DFT results

Q: What does r2SCAN give for Ba2Pd2Zn15 [R-3m]?
A: The orbital-resolved DOS at EF for Ba 5d (eV⁻¹ per Ba atom) is 0.78, the orbital-resolved DOS at EF for Pd 4d (eV⁻¹ per Pd atom) is 0.16 and the orbital-resolved DOS at EF for Zn 3d (eV⁻¹ per Zn atom) is 0.006.

Q: What does r2SCAN give for MoCrGaC [P-6m2]?
A: The orbital-resolved DOS at EF for Mo 4d (eV⁻¹ per Mo atom) is 0.62, the orbital-resolved DOS at EF for Cr 3d (eV⁻¹ per Cr atom) is 0.62, the orbital-resolved DOS at EF for Ga 4s (eV⁻¹ per Ga atom) is 0.014, the orbital-resolved DOS at EF for Ga 4p (eV⁻¹ per Ga atom) is 0.12 and the orbital-resolved DOS at EF for C 2p (eV⁻¹ per C atom) is 0.068.